bare Pnma-NiSi(010) (shortest cell edge along b), Si atom (bonded to 3 H and N, and to 2 Ni of the surface) of intact adsorbed SiH3(NEt2), at a coverage of 0.89/nm² by r2SCAN ΔSCF on r2SCAN+rVV10 geometries (remark: its lab check passed, but had no case like this; the thin slab distorts; the surface is metastable, as it has a lower form) -> Si 2p3/2 BE (vs. E_F, one-point calibration to experiment) 101.01 eV, Si 2p3/2 binding energy shift relative to the substrate peak 1.44 eV, Si 2p3/2 CLS in the initial-state approximation, relative to the substrate peak 0.77 eV, Si 2p3/2 final-state shift vs. the substrate line 0.67 eV
dimerized Si(100) (2×1) fully covered by NH2/H pairs, one per dimer, with the NH2 groups in line along one side of the row, surface Si atom (bonded to H and 2 Si, and to C of the adsorbate; 1.6 Å below the adsorbate-free surface's top heavy atom) beside reacted HCOOH (inserted into a surface Si-Si bond), at a coverage of 0.85/nm² by r2SCAN ΔSCF on r2SCAN+rVV10 geometries (remark: other products may be lower) -> Si 2p3/2 binding energy (referenced to the vacuum level of the adsorbate-free surface, calibrated to one measured line) 103.84 eV, Si 2p3/2 binding energy shift relative to the substrate peak 0.59 eV, Si 2p3/2 CLS in the initial-state approximation, relative to the substrate peak 0.13 eV, Si 2p3/2 final-state shift vs. the substrate line 0.46 eV
bare (10-10) face of beta-Si3N4, surface Si atom (bonded to 3 N, and to Cl of the adsorbate; 0.4 Å above the adsorbate-free surface's top heavy atom; one of 2 alike) beside intact adsorbed HfCl4, at a coverage of 0.76/nm² by HSE06 ΔSCF on r2SCAN+rVV10 geometries (remark: its lab check passed, but had no case like this; partly dissociated, with a bond stretched by over 18%; at best metastable, as a reacted form is lower) -> Si 2p3/2 binding energy (referenced to the vacuum level of the adsorbate-free surface, calibrated to one measured line) 108.55 eV, Si 2p3/2 binding energy shift relative to the substrate peak 1.11 eV